DFT results

r2SCAN predicts that Ta2V3B6 [Cmmm] has a B–B nearest-neighbor distance of 1.71 Å, a V–B nearest-neighbor distance of 2.29 Å and a Ta–B nearest-neighbor distance of 2.33 Å.